Simulation summary

Crystal  Space group  Case  Theory  Hole mass (harmonic mean over directions) [m_e]
C22H14N2  P21/c  under 4 GPa  r²SCAN+D3(BJ)  1.542